Simulation summary

Calculations on a phosphorus-for-oxygen substitution in sapphire (Al2O3) (charge 0, spin 1/2, about C2 symmetry, nucleus: Al with 6 O at 1.86 to 1.97 Å, 4.71 Å from the atom with the most spin, mean of 2 alike) with HSE06 (remark: the isotropic part lacks core polarization) yield an isotropic ²⁷Al hyperfine coupling a of 10.9 MHz and an axial ²⁷Al hyperfine coupling b (A∥ = a + 2b) of 1.29 MHz.
With ωB97M-V/SMD//B3LYP-D4 with no outer waters, we obtain for the aqueous equilibrium [Fe(H2O)6]³⁺ + P2O7⁴⁻ ⇌ [Fe(HP2O7)(OH)(H2O)3]⁻ + 2 H2O (ligand, in any protonation state: pyrophosphate) (remark: this method missed its lab check; the method's mean absolute error on like measurements is 8.1 log units) a log10 of the binding constant at 25 °C of 50.2 and a standard Gibbs energy of reaction at 25 °C of -286.4 kJ/mol.
Calculations on near-interfacial V_O in an amorphous SiO2/InGaZnO4 bilayer, both layers amorphous (2.2 Å into the amorphous InGaZnO4 from interface 2, total charge 0, reaction: the O vacancy + H2 → 2 H on its cations) with HISS (remark: one path at one site in one model; not checked against measurements) yield an energy of the initial state relative to the neutral site alone and H2 in the gas of 0.65 eV and an energy of the transition state relative to the neutral site alone and H2 in the gas of 1.58 eV.
Calculations on RhSn2 (Cmce) (r2SCAN-relaxed structure, b < c < a) with PBEsol + Boltzmann transport with a constant mean free path (remark: the same calculation in r2SCAN missed its lab check; so anisotropic that a polycrystal's value can lie far from the mean) yield an ordinary weak-field Hall coefficient at 295 K (negative if electron-like) (field along a) of 0.047 ×10⁻¹⁰ m³/C, an ordinary weak-field Hall coefficient at 295 K (negative if electron-like) (field along b) of 9.69 ×10⁻¹⁰ m³/C, an ordinary weak-field Hall coefficient at 295 K (negative if electron-like) (field along c) of 7.17 ×10⁻¹⁰ m³/C and an ordinary weak-field Hall coefficient at 295 K (negative if electron-like) (averaged over directions) of 5.63 ×10⁻¹⁰ m³/C.
Calculations on MoOCl2* dissociation to MoOCl* + Cl* at the (111) surface of molybdenum with harmonic transition-state theory on RPBE//rev-vdW-DF2 yield a log10 of the forward rate constant in s⁻¹ (200 °C) of 10.1, a log10 of the forward rate constant in s⁻¹ (300 °C) of 10.6, a log10 of the forward rate constant in s⁻¹ (400 °C) of 10.9 and a log10 of the backward rate constant in s⁻¹ (300 °C, per site at unit coverages) of 9.0.
With r²SCAN on r²SCAN+rVV10 geometries, we obtain for a C atom (bonded to 3 H and N; one of 6 alike) of intact adsorbed SiH(NMe2)3 on Ru(0001), with a quarter layer of O in hcp hollows (2×2) (coverage 0.99 per nm²) (remark: at best metastable, as a reacted form is lower; the hole is probably overscreened in this small cell) a Bader charge of C (with the core hole, counting its charge) of -0.73 e and an adsorbate's gain of Bader electrons with the core hole (which overstates the charge transfer) of 0.45.
Calculations on gaseous IrCp(thf) (name: (cyclopentadienyl)(tetrahydrofuran)iridium) with ωB97M-V without VV10//ωB97X-D3(BJ) (remark: not checked against measurements; a ground state's spin is unsure) yield a mean static electronic polarizability of 21.9 Å³.
With RPBE, we obtain for Ru at the Rh/TiN coincidence phase boundary with (111) planes facing each other and Ti-terminated TiN (one impurity atom per 1.00 nm², near-coincidence match of 16:13 surface cells, in-plane rotation 13.9°, misfit accommodated by straining TiN -0.4% and -0.4%) (remark: the same calculation in r2SCAN missed its lab check; an idealized interface, with no sites tried inside the TiN; the conductor would break within itself first) a Rice-Wang change in the work of separation per solute atom (negative if embrittling) (solute on the Rh fracture surface) of -0.18 eV.
With r2SCAN, we obtain for an O atom (bonded to 2 In and 1 Ga; 3.51 Å from the defect) at interstitial H (charge +1; as a hydroxyl; nearest metals Ga at 2.4 Å, Zn at 2.5 Å, Ga at 3.2 Å, In at 3.3 Å and In at 3.6 Å) in a-InGaZnO (In:Ga:Zn = 1:1:2) (remark: not checked against measurements; a learned potential made the glass; without the cell's charged background, about 0.2 eV higher per unit of positive charge; with the core hole its sign may differ) an initial-state O 1s binding-energy shift (relative to its element's mean in the defect-free film) of 0.00 eV and an initial-state O 1s binding-energy shift (relative to the same atom without the defect) of 0.27 eV.
Calculations on a single H atom adsorbed on Co(0001) with RPBE yield a distance to the nearest Co atom (at the easiest hop's saddle) of 1.68 Å, a height above the clean surface's outermost atom (at the easiest hop's saddle) of 1.12 Å, a Bader charge (at the easiest hop's saddle) of -0.31 e and a magnitude of its Hirshfeld spin moment (at the easiest hop's saddle) of 0.00 μB.
With rev-vdW-DF2 on r²SCAN+rVV10 geometries, we obtain for the reaction Si-O + HBr → Si-Br + H-O of one molecule with one Si-O bond in organosilicate glass (SiCOH) with CH3/Si = 1 (Si22C22O33H66 model) (lowest obtained in a survey of bonds of the same type) (remark: barely checked against measurements; the glass is a bond-switching model; probably about 0.2 eV too low, to judge by coupled cluster on molecules) a transition-state energy (relative to the free gas and the empty glass) of 0.69 eV.
Calculations on a freestanding 1.13-nm-thick (110)-oriented thin film of CoSi2 (Fm-3m) (slab of 6 atomic layers, ordered O adlayer (5 atoms/nm²) on the top surface) with RPBE on rescaled r²SCAN geometries yield a density of states at the Fermi level (per atom of the conductor) of 0.491 states/(eV atom).
Calculations on an O atom (bonded to 1 Ga and 3 Zn; 2.69 Å from the defect) at interstitial H (charge +1; as a hydroxyl; nearest metals Ga at 2.3 Å, Zn at 2.5 Å, Zn at 2.7 Å, In at 2.8 Å and In at 3.5 Å) in amorphous InGaZnO4 cooled from the melt at 270 K/ps with r2SCAN (remark: not checked against measurements; a learned potential made the glass; includes a lasting rearrangement of the glass; without the cell's charged background, about 0.2 eV higher per unit of positive charge; with the core hole its sign may differ) yield an initial-state O 1s binding-energy shift (relative to its element's mean in the defect-free film) of -0.31 eV and an initial-state O 1s binding-energy shift (relative to the same atom without the defect) of -0.02 eV.
With transition-state theory on optB88-vdW//r²SCAN+rVV10, we obtain for the reaction C4H12NOSi* + H2 → C4H13NOSi + H* at a full inhibitor layer of bis(dimethylamino)dimethylsilane (bound by SiMe2(NMe2)2 + H* → SiC4H12N* + C2H7N; 3.1 per nm²) on amorphous Ta2O5 with 4.7 OH per nm² (1.27 nm² cell, gas at 10 Pa) (remark: r2SCAN+rVV10 missed its lab check on layers' densities and losses; one patch of a glass that a learned potential made; the slab has a lower form; with estimated vibrations) a Arrhenius activation energy of desorption of the gaseous product (250 °C) of 1.03 eV and a log10 of the rate constant of desorption of the gaseous product in s⁻¹ (250 °C) of 9.6.
Calculations on the gas-phase dissociative ionization e⁻ + PhCF3 → Ph + CF3⁺ + 2 e⁻ (parent molecule: trifluoromethylbenzene) with r²SCAN-D4//ωB97X-D3(BJ) yield a thermochemical threshold energy at 0 K of 13.47 eV.
Calculations on the aqueous In(OH)F(H2O)-NHIn(OH)2(H2O) + F⁻ reaction (In–N cleavage, InN cluster model) (explicit solvation by 3 further H2O, 1 mol dm⁻³ etchant, mechanism in which the metal first coordinates the new ligand) with r²SCAN-D4/SMD//B3LYP-D4 (remark: this method missed its lab check; includes the metal's uptake of water; the metal may hold too few waters; forms with a further bridge, which can be much lower, were left out) yield a Gibbs energy of the reactant complex relative to the separated reactants (25 °C) of -25.0 kJ/mol, a Gibbs energy of the first transition state relative to the separated reactants (In-F forms, 25 °C) of 0.4 kJ/mol, a Gibbs energy of the intermediate relative to the separated reactants (with the bond whole and a new group other than water on the metal, 25 °C) of -38.4 kJ/mol, a Gibbs energy of the second transition state relative to the separated reactants (In-N breaks, 25 °C) of 23.2 kJ/mol and a Gibbs energy of the product complex relative to the separated reactants (25 °C) of -37.3 kJ/mol.